RPBE ΔSCF on r2SCAN+rVV10 geometries gives a C atom (bonded to 3 H and N; one of 8 alike) of intact adsorbed Hf(NMe2)4 on bare Ru(0001) (coverage 0.99 per nm²) (remark: its lab check passed, but had no case like this) a binding energy of the C 1s photoemission line (zero at the Fermi level, calibrated using one measured line) of 285.44 eV.
PBEsol ΔSCF on r2SCAN+rVV10 geometries predicts that a C atom (in C5H7O2; bonded to H and 2 C, and to Si of the surface) of reacted acetylacetone (enol) (split into C5H7O2 (on N and Si) and H (on N)) on bare β-Si3N4(0001) (coverage 0.67 per nm²) (remark: its lab check passed, but had no case like this; the surface is metastable, as it has a lower form; other products may be lower) has a C 1s core ionization energy (relative to the vacuum level of the surface with no adsorbate, calibrated using one experimental peak) of 289.98 eV.
RPBE ΔSCF on r2SCAN+rVV10 geometries gives a C atom (bonded to N and 3 C; one of 2 alike) of gaseous bis(tert-butylimido)bis(dimethylamido)molybdenum (Mo(NtBu)2(NMe2)2) (isolated molecule) (remark: its lab check passed, but lacked some of these elements) a C 1s BE (vs. E$_{vac}$, one-point calibration to experiment) of 290.92 eV and a C 1s BE shift from C with 4 bonded H neighbors in CH$_{4}$ vapor of 0.08 eV.
r2SCAN ΔSCF on r2SCAN+rVV10 geometries predicts that a C atom (in C2H5S; bonded to 3 H and C) of reacted EtSH (split into C2H5S (on Hf) and H (on O)) on bare (001) surface of monoclinic HfO$_{2}$ (coverage 0.95 per nm²) (remark: its lab check passed, but had no case like this; the surface is metastable, as it has a lower form; other products may be lower) has a C 1s core ionization energy (relative to the vacuum level of the surface with no adsorbate, calibrated using one experimental peak) of 290.19 eV.
PBEsol ΔSCF on r2SCAN+rVV10 geometries gives a C atom (in C5MoO5; bonded to O and Mo; C-O 1.14 Å, C-Mo 2.00 Å; one of 2 alike) of reacted Mo(CO)6 (split into C5MoO5 (on Ir and O) and CO (on Ir)) on Ir(111) with one fcc-bound O atom per four top-layer Ir atoms (2×2 periodicity) (coverage 0.98 per nm²) (remark: its lab check passed, but had no case like this; other products may be lower) a binding energy of the C 1s photoemission line (zero at the Fermi level, calibrated using one measured line) of 285.74 eV.
RPBE ΔSCF on r2SCAN+rVV10 geometries predicts that a C atom (in CH3; bonded to 3 H, and to 3 Rh of the surface; one of 2 alike) of reacted InMe3 (split into CH3In (on Rh) and 2 × CH3 (on Rh)) on clean (111) surface of rhodium (coverage 1.01 per nm²) (remark: its lab check passed, but had no case like this; other products may be lower) has a binding energy of the C 1s photoemission line (zero at the Fermi level, calibrated using one measured line) of 284.16 eV.
HSE06 ΔSCF on r2SCAN+rVV10 geometries predicts that a C atom (bonded to 2 H, C and Al; C-C 1.54 Å, C-Al 1.98 Å) of intact adsorbed Al(iBu)3 on α-cristobalite SiO2(101) with 4.9 single silanols per nm² (coverage 0.61 per nm²) (remark: its lab check passed, but had no case like this) has a C 1s core ionization energy (relative to the vacuum level of the surface with no adsorbate, calibrated using one experimental peak) of 288.01 eV.
RPBE ΔSCF on r2SCAN+rVV10 geometries gives a C atom (in C2H2; bonded to H and C, and to 3 Mo of the surface; one of 2 alike) of reacted C2H4 (split into C2H2 (on Mo) and 2 × H (on Mo)) on clean (110) surface of molybdenum (coverage 0.89 per nm²) (remark: other products may be lower) a binding energy of the C 1s photoemission line (zero at the Fermi level, calibrated using one measured line) of 283.71 eV.
PBEsol ΔSCF on r2SCAN+rVV10 geometries gives a C atom (in C2H7NSi; bonded to 3 H and N; one of 2 alike) of reacted SiH3(NMe2) (split into C2H7NSi (on Al and Ru) and 2 × H (on Ru)) on bare, unpassivated (110) RuAl (coverage 1.00 per nm²) (remark: its lab check passed, but had no case like this; other products may be lower) a binding energy of the C 1s photoemission line (zero at the Fermi level, calibrated using one measured line) of 285.23 eV.
HSE06 ΔSCF on r2SCAN+rVV10 geometries gives a C atom (bonded to H, 2 C and Ru; one of 5 alike) of intact adsorbed RuCpEt(CO)2 on amorphous Al$_{2}$O$_{3}$ with 7.2 OH groups/nm² (coverage 0.90 per nm²) (remark: its lab check passed, but had no case like this; one small patch, and a learned potential made the glass; the surface is metastable, as it has a lower form) a C 1s core ionization energy (relative to the vacuum level of the surface with no adsorbate, calibrated using one experimental peak) of 290.37 eV.
PBEsol ΔSCF on r2SCAN+rVV10 geometries predicts that a C atom (in C2H6N; bonded to 3 H and N; one of 4 alike) of reacted Sn(NMe2)4 (split into C4H12N2Sn (on W) and 2 × C2H6N (on W)) on bare W(110) (coverage 0.88 per nm²) (remark: its lab check passed, but had no case like this; other products may be lower) has a binding energy of the C 1s photoemission line (zero at the Fermi level, calibrated using one measured line) of 285.33 eV.
r2SCAN ΔSCF on r2SCAN+rVV10 geometries gives a C atom (bonded to H and 2 C, and to Si of the surface) of intact adsorbed pyridine on bare NiSi(010), in the setting Pnma, whose b is the shortest axis (coverage 0.89 per nm²) (remark: its lab check passed, but had no case like this; the thin slab distorts; the surface is metastable, as it has a lower form) a binding energy of the C 1s photoemission line (zero at the Fermi level, calibrated using one measured line) of 284.80 eV.
HSE06 ΔSCF on r2SCAN+rVV10 geometries gives a C atom (in CO; bonded to O, and to N and Si of the surface) of reacted CO (turned into CH2NO (with NH2 from the slab, on Si)) on NH$_{2}$/H-terminated Si(100)-(2×1) (one of each per dimer, all NH$_{2}$ on the same side of the dimer row) (coverage 0.85 per nm²) (remark: other products may be lower; less sure, as electrons probably drifted into a level that the hole pulls down) a C 1s core ionization energy (relative to the vacuum level of the surface with no adsorbate, calibrated using one experimental peak) of 291.23 eV.
r2SCAN ΔSCF on r2SCAN+rVV10 geometries predicts that a C atom (bonded to 3 H and Cd; one of 2 alike) of gaseous dimethylcadmium (CdMe2) (isolated molecule) (remark: its lab check passed, but lacked some of these elements) has a C 1s BE (vs. E$_{vac}$, one-point calibration to experiment) of 289.35 eV, a C 1s BE shift from C with 4 bonded H neighbors in CH$_{4}$ vapor of -1.49 eV, an initial-state term of ΔE$_{B}$(C 1s) relative to C attached to 4 H in CH$_{4}$ gas of -0.22 eV and a final-state effect on the C 1s core-electron binding energy shift from C bonded to 4 H in gaseous CH$_{4}$ of -1.27 eV.
PBEsol ΔSCF on r2SCAN+rVV10 geometries gives a C atom (in C2H6Al; bonded to 3 H and Al; one of 2 alike) of the adsorbed product of the step O-H* + AlMe3 → O-AlMe2* + CH4 on amorphous Ta$_{2}$O$_{5}$ with 4.7 OH groups/nm² (coverage 0.79 per nm²) (remark: its lab check passed, but had no case like this; one small patch, and a learned potential made the glass; the surface is metastable, as it has a lower form; the product may have lower forms) a C 1s core ionization energy (relative to the vacuum level of the surface with no adsorbate, calibrated using one experimental peak) of 287.49 eV.
r2SCAN ΔSCF on r2SCAN+rVV10 geometries gives a C atom (bonded to 3 H and O) of gaseous methanol (MeOH) (isolated molecule) a C 1s BE (vs. E$_{vac}$, one-point calibration to experiment) of 292.50 eV, a C 1s BE shift from C with 4 bonded H neighbors in CH$_{4}$ vapor of 1.66 eV, an initial-state term of ΔE$_{B}$(C 1s) relative to C attached to 4 H in CH$_{4}$ gas of 1.70 eV and a final-state effect on the C 1s core-electron binding energy shift from C bonded to 4 H in gaseous CH$_{4}$ of -0.04 eV.
PBEsol ΔSCF on r2SCAN+rVV10 geometries predicts that a C atom (in CH3Al; bonded to 3 H and Al) of the adsorbed product of the step AlMe2* → AlMe* + Me* (earlier: AlMe3 monomer dissociates at its bond to Me) on bare a-InGaZnO$_{4}$ (coverage 0.86 per nm²) (remark: its lab check passed, but had no case like this; one small patch, and a learned potential made the glass; the product may have lower forms) has a C 1s core ionization energy (relative to the vacuum level of the surface with no adsorbate, calibrated using one experimental peak) of 289.55 eV.
r2SCAN ΔSCF on r2SCAN+rVV10 geometries gives a C atom (bonded to 3 H and C) of gaseous (ethyldimethylamine)trihydridoaluminium (AlH3(NEtMe2)) (isolated molecule) (remark: its lab check passed, but lacked some of these elements) a C 1s BE (vs. E$_{vac}$, one-point calibration to experiment) of 290.97 eV, a C 1s BE shift from C with 4 bonded H neighbors in CH$_{4}$ vapor of 0.13 eV, an initial-state term of ΔE$_{B}$(C 1s) relative to C attached to 4 H in CH$_{4}$ gas of 0.78 eV and a final-state effect on the C 1s core-electron binding energy shift from C bonded to 4 H in gaseous CH$_{4}$ of -0.65 eV.
HSE06 ΔSCF on r2SCAN+rVV10 geometries gives a C atom (in C2H6N; bonded to 3 H and N; one of 2 alike) of the adsorbed product of the step Hf(NMe2)4 → Hf(NMe2)3* + NMe2* on bare, unpassivated (110) GaAs (coverage 0.74 per nm²) (remark: its lab check passed, but had no case like this; the product may have lower forms) a C 1s core ionization energy (relative to the vacuum level of the surface with no adsorbate, calibrated using one experimental peak) of 290.00 eV.
PBEsol ΔSCF on r2SCAN+rVV10 geometries gives a C atom (in C2H5S; bonded to 2 H, C and S) of the adsorbed product of the step EtSH → SEt* + H* (EtSH dissociates at a bond to H) on clean (0001) surface of cobalt (coverage 1.19 per nm²) (remark: its lab check passed, but had no case like this; the product may have lower forms) a binding energy of the C 1s photoemission line (zero at the Fermi level, calibrated using one measured line) of 284.82 eV.
r2SCAN ΔSCF on r2SCAN+rVV10 geometries gives a C atom (in C3H9Si; bonded to 3 H and Si; one of 3 alike) of reacted SiHMe3 (split into C3H9Si (on N) and H (on Ta)) on clean, distorted cubic TaN(100) surface (coverage 0.65 per nm²) (remark: its lab check passed, but had no case like this; the thin slab distorts; the surface is metastable, as it has a lower form; the slab is probably too thin, so it may be 0.4 eV off; other products may be lower) a binding energy of the C 1s photoemission line (zero at the Fermi level, calibrated using one measured line) of 285.08 eV.
RPBE ΔSCF on r2SCAN+rVV10 geometries predicts that a C atom (bonded to H, 2 C and Zr; one of 5 alike) of intact adsorbed ZrCp(NMe2)3 on bare, unpassivated (100) TiN (coverage 0.86 per nm²) (remark: its lab check passed, but had no case like this; the hole is probably overscreened in this small cell; a charge-transfer final state, so the main line may lie higher) has a binding energy of the C 1s photoemission line (zero at the Fermi level, calibrated using one measured line) of 285.31 eV.
r2SCAN ΔSCF on r2SCAN+rVV10 geometries gives a C atom (bonded to 3 H and C) of gaseous butylamine (BuNH2) (isolated molecule) a C 1s BE (vs. E$_{vac}$, one-point calibration to experiment) of 290.55 eV, a C 1s BE shift from C with 4 bonded H neighbors in CH$_{4}$ vapor of -0.29 eV, an initial-state term of ΔE$_{B}$(C 1s) relative to C attached to 4 H in CH$_{4}$ gas of 0.25 eV and a final-state effect on the C 1s core-electron binding energy shift from C bonded to 4 H in gaseous CH$_{4}$ of -0.54 eV.
PBEsol ΔSCF on r2SCAN+rVV10 geometries gives a C atom (in CO; bonded to O, and to Ni of the surface) of reacted Ni(CO)4 (split into C3NiO3 (on Al and Ni) and CO (on Ni)) on bare, unpassivated (110) NiAl (coverage 1.08 per nm²) (remark: its lab check passed, but had no case like this; other products may be lower) a binding energy of the C 1s photoemission line (zero at the Fermi level, calibrated using one measured line) of 286.22 eV.